Calculated properties

TaHf4VC3 (P3m1), on the lattice of TaNb4VC3 | HSE06 hybrid DFT (remark: doubtful) | DOS within ~0.2 eV of E_F 0.620 states/eV per atom
Y-Zn-Ga compound YZn₂Ga₂ (I4/mmm) | r2SCAN meta-GGA | DOS within ~0.2 eV of E_F 0.240 states/eV per atom
Sc2Se (P63mc), on the lattice of Sc2S | TASK | DOS within ~0.2 eV of E_F 0.843 states/eV per atom
MoPt2-type VPt₂ (Immm) | WC | DOS within ~0.2 eV of E_F 0.694 states/eV per atom | average v_F 4.596 10⁵ m/s
gamma''-NbNi₃ (I4/mmm), +2% uniaxial strain along [001] | MS-PBEl | DOS within ~0.2 eV of E_F 0.421 states/eV per atom | average v_F 4.058 10⁵ m/s | total energy per atom referenced to zero strain 3.631 meV per atom | σ_uniaxial (tensile > 0) 4.736 GPa
barium palladium antimonide (BaPdSb) (P6̄m2), on the lattice of BaPdAs | r²SCAN-L | DOS within ~0.2 eV of E_F 0.594 states/eV per atom | average v_F 4.761 10⁵ m/s
zirconium tungsten sulfide (ZrW₂S₆) (C2/m) | DFT-LDA | DOS within ~0.2 eV of E_F 0.284 states/eV per atom
TaSnSi₂CGe₃ (Cm) | DFT (PBEsol) | DOS within ~0.2 eV of E_F 0.322 states/eV per atom | polycrystalline shear modulus in the Voigt-Reuss-Hill approximation 25.84 GPa | Young's modulus (Voigt–Reuss–Hill average) 69.95 GPa | ν_VRH 0.354 | polycrystalline longitudinal sound velocity 4.399 km s⁻¹ | isotropic aggregate V_S 2.093 km s⁻¹
gold silicide (Au₅Si) (P6̄2m) | WC | DOS within ~0.2 eV of E_F 0.339 states/eV per atom
MgLaZnIn2 (I4mm) | r²SCAN+rVV10 | DOS within ~0.2 eV of E_F 0.278 states/eV per atom
Ti-Nb-Al compound TiNbAl₆ (P4/mmm) | WC | DOS within ~0.2 eV of E_F 0.295 states/eV per atom
Ir-Cu-Al compound IrCu₂Al (I4/mmm), on the lattice of NiCu2Al | WC | DOS within ~0.2 eV of E_F 0.472 states/eV per atom | average v_F 5.472 10⁵ m/s
tantalum niobium vanadium carbide (TaNb₂VC₄) (P3m1) | WC | DOS within ~0.2 eV of E_F 0.663 states/eV per atom
Y-Mn-Sn compound YMn₂Sn₂ (I4/mmm), on the lattice of YMn2Ge2 | r2SCAN meta-GGA | DOS within ~0.2 eV of E_F 0.578 states/eV per atom | spin polarization near E_F -30.50 % | maximum local spin moment 3.474 μB
Au-In-Sn compound Au₃In₂Sn (R32) | DFT-LDA | DOS within ~0.2 eV of E_F 0.393 states/eV per atom
Co-Pt-Ni-Al compound Co₂Pt₂NiAl (P4mm) | OFR2 | DOS within ~0.2 eV of E_F 0.937 states/eV per atom | spin polarization near E_F -44.50 % | maximum local spin moment 1.907 μB
niobium cadmium iodide (NbCdI₄) (C2/m) | BEEF-vdW | DOS within ~0.2 eV of E_F 0.770 states/eV per atom
TiIr2Au (P4/mmm) | HSE06 hybrid DFT | DOS within ~0.2 eV of E_F 0.559 states/eV per atom | average v_F 4.177 10⁵ m/s
SrPdAuAg (I-4m2), on the lattice of CaPdAuAg | DFT (PBEsol) | DOS within ~0.2 eV of E_F 0.237 states/eV per atom | average v_F 8.468 10⁵ m/s | direction-averaged Drude plasma frequency 5.036 eV | Drude plasma frequency for light polarized in the basal plane 5.076 eV | Drude ħω_p (c-axis component) 4.954 eV | direction-averaged resistivity scaling figure of merit (ρ_0λ) 17.09 10⁻¹⁶ Ω m²
yttrium rhodium boride (YRh₃B₂) (P6/mmm) | WC | DOS within ~0.2 eV of E_F 0.391 states/eV per atom
Ti3ReNi2 (P4/mmm), -3% uniaxial strain along [100] | HSE06 hybrid DFT | DOS within ~0.2 eV of E_F 0.719 states/eV per atom | σ_uniaxial (tensile > 0) -8.552 GPa
titanium tantalum germanide (Ti₂TaGe₆) (C222) | AM05 | DOS within ~0.2 eV of E_F 0.336 states/eV per atom
iron niobium fluoride (FeNbF₆) (Fm3̄m), -0.5% biaxial strain in the (001) plane | DFT (PBEsol) | DOS within ~0.2 eV of E_F 0.592 states/eV per atom | spin polarization near E_F -100 % | maximum local spin moment 3.448 μB | total energy per atom referenced to zero strain 0.496 meV per atom | avg. in-plane stress (+ = tension) -1.082 GPa
V4GaGeC2 (P-6m2) | AM05 | DOS within ~0.2 eV of E_F 0.551 states/eV per atom
cadmium tin zinc telluride (CdSnZn₂Te₄) (C2/m), +3% biaxial strain in the (010) plane | HSE06 hybrid DFT | DOS within ~0.2 eV of E_F 0.124 states/eV per atom | total energy per atom referenced to zero strain 12.55 meV per atom | avg. in-plane stress (+ = tension) 2.384 GPa
PtSi2 (Pnnm) | r²SCAN+rVV10 | DOS within ~0.2 eV of E_F 0.297 states/eV per atom
Ag-Li compound Ag₅Li (Pmmm), on the lattice of Ag5Cu | DFT-LDA | DOS within ~0.2 eV of E_F 0.247 states/eV per atom
fluorite-type cobalt disilicide, -2% uniaxial strain along [111] | WC | DOS within ~0.2 eV of E_F 0.340 states/eV per atom | average v_F 7.450 10⁵ m/s
Mo₃S₅Te (P31m), on the lattice of Hf3S5Te | rSCAN (remark: doubtful: a control may not isolate what it is meant to, or may not be quite as described) | DOS within ~0.2 eV of E_F 0.594 states/eV per atom
Ni-Au-Cu-Sn compound NiAu₂CuSn₂ (Immm), +2.25% uniaxial strain along [001] | DFT (PBEsol) | DOS within ~0.2 eV of E_F 0.425 states/eV per atom | total energy per atom referenced to zero strain 3.289 meV per atom | σ_uniaxial (tensile > 0) 2.760 GPa
Mo-Rh-Sn compound MoRh₆Sn (P4/mmm), on the lattice of MoRh6Ga | DFT-LDA | DOS within ~0.2 eV of E_F 0.633 states/eV per atom
Ta-V-W-Mo compound TaV₂W₂Mo (Amm2) | HSE06 hybrid DFT | DOS within ~0.2 eV of E_F 0.650 states/eV per atom